Computed values

PBEsol gives CoCuAl2 (P4/mmm) a density of states within about 0.4 eV of the Fermi level of 0.411 states/eV per atom, a spin polarisation near the Fermi level of -0.42 % and a largest spin moment on one atom of 0.457 μB.